First-principles data

Calculations on a (11-20)-oriented film of intermetallic PtCu (film thickness ~10 Å, {110}-oriented with respect to the parent cubic axes, Co in place of the outermost Cu) with AM05 yield a work function of 4.56 eV.